Calculated properties

## sodium lanthanum titanate (NaLaTi2O6) (Amm2), +3.6% shear strain between [010] and [001]
AM05 results
conduction-band effective mass: 0.80 m0

## TaP4 (P4/mmm)
DFT (r2SCAN) results
remark: doubtful
near-Fermi-level density of states (DOS, window half-width ≈ 0.4 eV): 0.338 states/eV per atom